Computed values

We ran SevenNet-l3i5 (machine-learned potential) on Pt6CrMn (space group P4/mmm, #123) and found that its mixing energy relative to MnPt3 and CrPt3 in the Pm-3m structure is -10.81 meV atom⁻¹.